With r²SCAN molecular dynamics, we obtain for the recoil ejection of HfBr from the surface of m-HfO2(-111) bearing 2.3 nm⁻² terminal and 2.3 nm⁻² bridging OH, then with Br substituted for OH at 3.1 nm⁻² (kick along the outward normal to the group HfBr as a whole with ligands that it shared with its neighbours, which has 5 Hf-O, 1 Hf-Br and 1 Br-Hf bonds to the surface and whose Hf lies 2.05 Å below the highest atom, 1.31 nm² cell at 0 K, one trajectory after a recoil of 23.82 eV, the departing fragment being the kicked atoms with any ligands that hung on them, less any that have broken away) a drag-back force on the escaping fragment at 13.3 fs of 5.60 eV/Å, a drag-back force on the escaping fragment at 25.3 fs of 6.86 eV/Å, a drag-back force on the escaping fragment at 38.8 fs of 6.66 eV/Å, a drag-back force on the escaping fragment at 55.3 fs of 6.59 eV/Å, a drag-back force on the escaping fragment at 73.3 fs of 7.44 eV/Å and a drag-back force on the escaping fragment at 94.3 fs of 7.61 eV/Å.